MoO2I2* → MoOI2* + O* on Mo(321) already carrying 7.2 × 10¹⁴ CO/cm², 1.11 nm² of surface per periodic cell / harmonic transition-state theory on optB88-vdW//rev-vdW-DF2 (remark: the same calculation in rev-vdW-DF2 missed its lab check on clean surfaces' barriers; the saddle has no imaginary mode on a rigid slab; the surface itself rearranges; the layer rearranges into a higher form than its reference, and a lower one may exist; may be too fast, as any rise to the separated fragments isn't counted) / log10(s_r) at 300 °C, with s_r the reactive sticking coefficient without blocking by the layer 0.0
hydrogen transfer to the surface (SiH3Cl* → SiH2Cl* + H*) on Si-terminated C54-TiSi2(111) with an initial I adatom density of 5.9 nm⁻², 1.36 nm² of surface per periodic cell / harmonic transition-state theory on rev-vdW-DF2 (remark: this method missed its lab check on clean surfaces' barriers; the layer has a lower arrangement that the search missed; the saddle has no imaginary mode on a rigid slab; the surface itself rearranges; the layer rearranges into a higher form than its reference, and a lower one may exist; any barrier to entering the layer is left out) / log10(s_r) at 300 °C, with s_r the reactive sticking coefficient without blocking by the layer -6.0
transfer of one chlorine atom from SiH3Cl* to the surface, leaving SiH3*, on NiSi(111) (Ni/Si-terminated, 8.6 preadsorbed CO/nm²), 1.16 nm² of surface per periodic cell / harmonic transition-state theory on optB88-vdW//rev-vdW-DF2 (remark: the same calculation in rev-vdW-DF2 missed its lab check on clean surfaces' barriers; the barrier may be too high, as the path starts above the reactants' lowest state; the surface itself rearranges; the layer rearranges into a higher form than its reference, and a lower one may exist) / log10(s_r) at 300 °C, with s_r the reactive sticking coefficient without blocking by the layer -17.6
reaction Ru(hfac)2(CO)2* → Ru(hfac)(CO)2* + hfac* on Ru(0001) precovered with 5.0 O per nm², 1.59 nm² cell, hfac: hexafluoroacetylacetonate / harmonic transition-state theory on r2SCAN+rVV10//rev-vdW-DF2 (remark: the same calculation in rev-vdW-DF2 missed its lab check on clean surfaces' barriers; the barrier may be too high, as the path starts above the reactants' lowest state; any barrier to entering the layer is left out; DFT didn't follow the whole path; may be too fast, as any rise to the separated fragments isn't counted) / log10(s_r) at 300 °C, with s_r the reactive sticking coefficient without blocking by the layer 0.0
loss of one Cl atom from adsorbed RhCl(PF3)2 to the Rh(211) surface, leaving Rh(PF3)2* and Cl*, at a boron precoverage of 11.2 atoms per nm², 1.78 nm² of surface per periodic cell / harmonic transition-state theory on RPBE//rev-vdW-DF2 (remark: the surface itself rearranges; only an estimate, as no saddle converged; may be too fast, as any rise to the separated fragments isn't counted) / log10 of the reactive sticking coefficient at 300 °C 0.0
reaction Al(CH3CH(CH2)CH3)3* → Al(CH3CH(CH2)CH3)2* + CH3CH(CH2)CH3* on Al-terminated RuAl(100) precovered with 3.7 Cl per nm², 1.61 nm² of surface per periodic cell / harmonic transition-state theory on RPBE//rev-vdW-DF2 (remark: may be too fast, as any rise to the separated fragments isn't counted) / log10(s_r) at 300 °C, with s_r the reactive sticking coefficient without blocking by the layer -19.3
reaction TiCl4* → TiCl3* + Cl* on Al-terminated γ-TiAl(110) precovered with 3.7 CH3CH(CH2)CH3 per nm², 1.37 nm² of surface per periodic cell / harmonic transition-state theory on rev-vdW-DF2 (remark: this method missed its lab check on clean surfaces' barriers; the barrier may be too high, as the path starts above the reactants' lowest state; the surface itself rearranges; the layer rearranges into a higher form than its reference, and a lower one may exist; may include a further rebuilding of the surface; any barrier to entering the layer is left out; may be too fast, as any rise to the separated fragments isn't counted) / log10(s_r) at 300 °C, with s_r the reactive sticking coefficient without blocking by the layer -2.3
the reaction Pt(CH3)3(Cp)* → Pt(CH2)(CH3)2(Cp)* + H* on Si-terminated PtSi(011) (axes b < a < c) precovered with 2.5 H per nm², 1.58 nm² cell / harmonic transition-state theory on optB88-vdW//rev-vdW-DF2 (remark: the same calculation in rev-vdW-DF2 missed its lab check on clean surfaces' barriers; any barrier to entering the layer is left out; may be too fast, as any rise to the separated fragments isn't counted) / log10(s_r) at 300 °C, with s_r the reactive sticking coefficient without blocking by the layer -6.9
reaction SiH3CH3* → CH3* + SiH3* on Si-terminated tetragonal MoSi2(112) precovered with 3.6 (Cp) per nm², 1.65 nm² of surface per periodic cell / harmonic transition-state theory on RPBE//rev-vdW-DF2 (remark: the barrier may be too high, as the path starts above the reactants' lowest state; the layer rearranges into a higher form than its reference, and a lower one may exist; the search may have missed a lower arrangement of the layer) / log10(s_r) at 300 °C, with s_r the reactive sticking coefficient without blocking by the layer -33.2
the reaction HCOOH* → COOH* + H* on Ir(211) precovered with 1.6 hfac per nm², 1.82 nm² cell, hfac: hexafluoroacetylacetonate / harmonic transition-state theory on RPBE//rev-vdW-DF2 (remark: the barrier may be too high, as the path starts above the reactants' lowest state; the path may rise further; any barrier to entering the layer is left out; only an estimate, as no saddle converged) / log10(s_r) at 300 °C, with s_r the reactive sticking coefficient without blocking by the layer -4.8
Al(C2H5)3* → Al(C2H5)2* + C2H5* on Cl-precovered, Al-terminated Al3Ti(110) (10.0 Cl/nm²), 1.4 nm² of surface per periodic cell / harmonic transition-state theory on r2SCAN+rVV10//rev-vdW-DF2 (remark: the same calculation in rev-vdW-DF2 missed its lab check on clean surfaces' barriers; the layer has a lower arrangement that the search missed; the surface itself rearranges; may include a further rebuilding of the surface; no saddle was found on the path; may be too fast, as any rise to the separated fragments isn't counted) / log10(s_r) at 300 °C, with s_r the reactive sticking coefficient without blocking by the layer -0.3
Si2Cl6* → 2 SiCl3* at the Co/Si-terminated CoSi(100) surface covered beforehand by 3.4 CO per square nanometre, 1.17 nm² of surface per periodic cell / harmonic transition-state theory on RPBE//rev-vdW-DF2 (remark: any barrier to entering the layer is left out; only an estimate, as no saddle converged; may be too fast, as any rise to the separated fragments isn't counted) / log10(s_r) at 300 °C, with s_r the reactive sticking coefficient without blocking by the layer -25.2
the reaction SiH3N(CH3)2* → N(CH3)2* + SiH3* on Si-terminated CoSi2(111) precovered with 3.6 N(CH3)2 per nm², 1.12 nm² cell / harmonic transition-state theory on RPBE//rev-vdW-DF2 (remark: the barrier may be too high, as the path starts above the reactants' lowest state; the layer rearranges into a higher form than its reference, and a lower one may exist; the path may rise further; a lower path may have been missed; only an estimate, as no saddle converged; may be too fast, as any rise to the separated fragments isn't counted) / log10(s_r) at 300 °C, with s_r the reactive sticking coefficient without blocking by the layer -30.8
the reaction HF* → F* + H* on Si-terminated Mo3Si(110) precovered with 17.7 F per nm², 1.35 nm² cell / harmonic transition-state theory on RPBE//rev-vdW-DF2 (remark: the barrier may be too high, as the path starts above the reactants' lowest state; the surface itself rearranges; the layer rearranges into a higher form than its reference, and a lower one may exist) / log10(s_r) at 300 °C, with s_r the reactive sticking coefficient without blocking by the layer -23.8
reaction Rh(CH2CHCH2)(CO)2* → Rh(CH2CHCH)(CO)2* + H* on Si-terminated MnP-type RhSi(011) (axes b < a < c) precovered with 3.8 CH2CHCH2 per nm², 1.58 nm² of surface per periodic cell / harmonic transition-state theory on rev-vdW-DF2 (remark: this method missed its lab check on clean surfaces' barriers; the layer has a lower arrangement that the search missed; the barrier may be far too high, as the path may not begin at the reactant's lowest pose; the barrier may be too low, as DFT didn't follow the whole path; any barrier to entering the layer is left out; may be too fast, as any rise to the separated fragments isn't counted) / log10(s_r) at 300 °C, with s_r the reactive sticking coefficient without blocking by the layer -2.5
SiCl3–Cl bond-breaking step SiCl4* → SiCl3* + Cl* on Si-terminated NbSi2(10-12) with 3.3 N(CH3)2 nm⁻² preadsorbed, 1.53 nm² of surface per periodic cell / harmonic transition-state theory on RPBE//rev-vdW-DF2 (remark: the search may have missed a lower arrangement of the layer; may be too fast, as any rise to the separated fragments isn't counted) / log10(s_r) at 300 °C, with s_r the reactive sticking coefficient without blocking by the layer -22.3
SiHCl3(a) → SiHCl2(a) + Cl(a) on Si-terminated TaSi2(10-12) predosed to a coverage of 7.9 Br atoms/nm², 1.53 nm² of surface per periodic cell / harmonic transition-state theory on rev-vdW-DF2 (remark: this method missed its lab check on clean surfaces' barriers; the layer has a lower arrangement that the search missed; the surface itself rearranges; the layer rearranges into a higher form than its reference, and a lower one may exist; may include a further rebuilding of the surface; only an estimate, as no saddle converged) / log10(s_r) at 300 °C, with s_r the reactive sticking coefficient without blocking by the layer -23.4
the reaction SiI3CH3* → CH3* + SiI3* on Si-terminated HfSi(210) (axes b < c < a) / harmonic transition-state theory on rev-vdW-DF2 (remark: this method missed its lab check on barriers; it probably has a faster way to split; only an estimate, as no saddle converged) / log10 of the reactive sticking coefficient at 300 °C 0.0
the reaction Ni(iPr-dad)2* → Ni(iPr-dad)* + iPr-dad* on Al/Ni-terminated NiAl(110) precovered with 21.9 Ni per nm², 1.64 nm² cell, iPr-dad: 1,4-diisopropyl-1,4-diazabutadiene / harmonic transition-state theory on r2SCAN+rVV10//rev-vdW-DF2 (remark: the same calculation in rev-vdW-DF2 missed its lab check on clean surfaces' barriers; the barrier may be far too high, as the path may not begin at the reactant's lowest pose; may include the slab's own magnetism; the program warned about an electronic state; DFT didn't follow the whole path; may be too fast, as any rise to the separated fragments isn't counted) / log10 of the reactive sticking coefficient at 300 °C 0.0
reaction Sc(Me-amd)Cp2* → Sc(CH3NC(CH3)NCH2)Cp2* + H* on Al/Sc-terminated Al3Sc(111) precovered with 2.5 CH3CH(CH2)CH3 per nm², 2.03 nm² cell, Me-amd: N,N'-dimethylacetamidinate / harmonic transition-state theory on rev-vdW-DF2 (remark: this method missed its lab check on clean surfaces' barriers; any barrier to entering the layer is left out; may be too fast, as any rise to the separated fragments isn't counted) / log10(s_r) at 300 °C, with s_r the reactive sticking coefficient without blocking by the layer -5.9
reaction Cu(hfac)(cod)* → Cu(cyclo[CH2CH2CHCHCH2CHCHCH])(hfac)* + H* on Al-terminated θ-CuAl2(001) precovered with 1.6 hfac per nm², 1.83 nm² cell, cod: 1,5-cyclooctadiene, hfac: hexafluoroacetylacetonate / harmonic transition-state theory on r2SCAN+rVV10//rev-vdW-DF2 (remark: the same calculation in rev-vdW-DF2 missed its lab check on clean surfaces' barriers; the barrier may be far too high, as the path may not begin at the reactant's lowest pose; the surface itself rearranges; the layer rearranges into a higher form than its reference, and a lower one may exist; the barrier may be too low, as DFT didn't follow the whole path; may be too fast, as any rise to the separated fragments isn't counted) / log10(s_r) at 300 °C, with s_r the reactive sticking coefficient without blocking by the layer 0.0
the reaction WOCl4* → WOCl3* + Cl* on Si-terminated tetragonal WSi2(112) precovered with 7.2 H per nm², 1.24 nm² cell / harmonic transition-state theory on r2SCAN+rVV10//rev-vdW-DF2 (remark: the same calculation in rev-vdW-DF2 missed its lab check on clean surfaces' barriers; the layer rearranges into a higher form than its reference, and a lower one may exist; any barrier to entering the layer is left out; DFT didn't follow the whole path; may be too fast, as any rise to the separated fragments isn't counted) / log10(s_r) at 300 °C, with s_r the reactive sticking coefficient without blocking by the layer 0.0
hydrogen transfer to the surface (SiH2Cl2* → SiHCl2* + H*) on Si-terminated NiSi2(111) with an initial Si adatom density of 15.6 nm⁻², 1.15 nm² of surface per periodic cell / harmonic transition-state theory on RPBE//rev-vdW-DF2 / log10 of the reactive sticking coefficient at 300 °C -13.3
reaction HCl* → Cl* + H* on Ni-terminated δ-Ni2Si(100) (axes b < a < c) precovered with 3.8 SiCl per nm², 1.05 nm² of surface per periodic cell / harmonic transition-state theory on optB88-vdW//rev-vdW-DF2 (remark: the same calculation in rev-vdW-DF2 missed its lab check on clean surfaces' barriers; any barrier to entering the layer is left out) / log10(s_r) at 300 °C, with s_r the reactive sticking coefficient without blocking by the layer 0.0